{"compound": "cubic ZrAgZn2", "space_group": "Fm-3m", "method": "DFT-HSE06", "density of states within about 0.4 eV of the Fermi energy [states/eV per atom]": 0.356}